compound & symmetry & functional & calculated onset above band gap [eV] & onset of direct absorption at 10 per μm [eV] & direct absorption at 589 nm [per μm] & efficiency of an ideal solar cell 0.5 μm thick by direct absorption [%] \\
\hline
CdSb2S4 & C2/m & r2SCAN+rVV10 shifted to the HSE06 gap & 0.40 & 2.73 & 0.00 & 13.8 \\
Ba6AsSe3S2 & C2/m & r2SCAN+rVV10 shifted to the HSE06 gap & 0.05 & 1.46 & 2.0 & 21.1 \\